compound; system; functional; remark; length of the new Al-F bond in the product [Å]
hydroxylated α-Al2O3(0001), with 15.3 bridging OH per nm²; etch step *Al + *OH + HF(g) + H2O(g) → *Al-F + H2O(g) + H2O(g) (HF turning OH into H2O, with H2O as the proton's relay), 1.37 nm² cell; r2SCAN+rVV10; a surface atom is also pulled from its site; 1.68